Q: What does hybrid DFT (HSE06) give for Ca on Ga's site next to Hf on Ga's site in β-Ga2O3 in C2/m (charge +1, spin 1/2, on the Ga site with 6 O at a mean 2.00 Å and the Ga site with 6 O at a mean 2.00 Å, about C1 symmetry, nucleus: Hf with 6 O at 1.96 to 2.16 Å, part of the defect, 5.16 Å from the atom with the most spin) (remark: the isotropic part lacks core polarization)?
A: The isotropic hyperfine coupling constant of ¹⁷⁷Hf is -0.05 MHz and the dipolar ¹⁷⁷Hf hyperfine coupling constant T (A∥ = a_iso + 2T) is 0.02 MHz.

Q: What does hybrid DFT (HSE06) give for the Mg_In–Hf_In complex in bixbyite In2O3 in #206 (charge +1, spin 1/2, on the In site with 6 O at a mean 2.18 Å and the In site with 6 O at a mean 2.19 Å, about C1 symmetry, nucleus: Hf with 6 O at 2.04 to 2.18 Å, part of the defect, 4.98 Å from the atom with the most spin) (remark: the isotropic part lacks core polarization)?
A: The isotropic hyperfine coupling constant of ¹⁷⁷Hf is -0.04 MHz and the dipolar ¹⁷⁷Hf hyperfine coupling constant T (A∥ = a_iso + 2T) is 0.07 MHz.

Task: estimate the r2SCAN on HSE06 geometries result for the Y_Hf–F_O complex in monoclinic HfO2 in #14 (charge -1, spin 1/2, on the O site with 3 Hf at a mean 2.08 Å, about C1 symmetry, nucleus: Hf with 7 O at 2.05 to 2.24 Å, 3.37 Å from the atom with the most spin) (remark: hardly checked against measurements for such a metal; the orbital term is left out, and may be large; the isotropic part lacks core polarization).
Answer: isotropic hyperfine coupling constant of ¹⁷⁷Hf 14.3 MHz and dipolar ¹⁷⁷Hf hyperfine coupling constant T (A∥ = a_iso + 2T) -0.95 MHz

Q: What does hybrid DFT (HSE06) give for the H_i–W_Hf complex in ZrHfO4 in #7 (polar orthorhombic phase, Hf and Zr in alternate (001) planes, charge +1, spin 1, about C1 symmetry, nucleus: Hf with 7 O at 2.04 to 2.26 Å, 3.48 Å from the atom with the most spin) (remark: hardly checked against measurements for such a metal; the isotropic part lacks core polarization)?
A: The isotropic hyperfine coupling constant of ¹⁷⁷Hf is 6.60 MHz and the dipolar ¹⁷⁷Hf hyperfine coupling constant T (A∥ = a_iso + 2T) is 0.35 MHz.

Task: estimate the PBEsol on HSE06 geometries result for Hf on Si's site next to interstitial Na in α-quartz SiO2 in P3221 (charge 0, spin 1/2, about C1 symmetry, nucleus: Hf with 4 O at 1.95 to 2.03 Å, part of the defect and with the most spin) (remark: hardly checked against measurements for such a metal; this charge is never the stable one; the orbital term is left out, and may be large; the isotropic part lacks core polarization).
Answer: isotropic hyperfine coupling constant of ¹⁷⁷Hf 635 MHz and dipolar ¹⁷⁷Hf hyperfine coupling constant T (A∥ = a_iso + 2T) 5.11 MHz

Q: What does hybrid DFT (HSE06) give for the H_i–Hf_Ge complex in alpha-quartz GeO2 in #152 (charge 0, spin 1/2, about C1 symmetry, nucleus: Hf with 4 O at 1.91 to 2.02 Å, part of the defect, 3.07 Å from the atom with the most spin) (remark: this charge is never the stable one; the isotropic part lacks core polarization)?
A: The isotropic hyperfine coupling constant of ¹⁷⁷Hf is 54.7 MHz and the dipolar ¹⁷⁷Hf hyperfine coupling constant T (A∥ = a_iso + 2T) is 5.56 MHz.

Q: What does r2SCAN on HSE06 geometries give for the Mg_Si–Hf_Si complex in beta-Si3N4 (charge -1, spin 1/2, about Cs symmetry, nucleus: Hf with 5 N at 1.98 to 2.64 Å, part of the defect, 1.98 Å from the atom with the most spin) (remark: the isotropic part lacks core polarization)?
A: The isotropic hyperfine coupling constant of ¹⁷⁷Hf is -26.8 MHz and the dipolar ¹⁷⁷Hf hyperfine coupling constant T (A∥ = a_iso + 2T) is 7.32 MHz.

Q: What does hybrid DFT (HSE06) give for the Sr_La–Hf_La complex in hexagonal La2O3 (charge +1, spin 1/2, about C1 symmetry, nucleus: Hf with 5 O at 2.01 to 2.12 Å, part of the defect, 3.1 Å from the atom with the most spin) (remark: a lower, rearranged state exists; the isotropic part lacks core polarization)?
A: The isotropic hyperfine coupling constant of ¹⁷⁷Hf is -11.9 MHz and the dipolar ¹⁷⁷Hf hyperfine coupling constant T (A∥ = a_iso + 2T) is -0.44 MHz.

Task: estimate the PBEsol on HSE06 geometries result for the V_Hf–Si_Hf complex in hafnon (HfSiO4) (charge 0, spin 1, about C1 symmetry, nucleus: Hf with 8 O at 1.98 to 2.38 Å, 3.98 Å from the atom with the most spin) (remark: the isotropic part lacks core polarization).
Answer: isotropic hyperfine coupling constant of ¹⁷⁷Hf -6.38 MHz and dipolar ¹⁷⁷Hf hyperfine coupling constant T (A∥ = a_iso + 2T) -0.24 MHz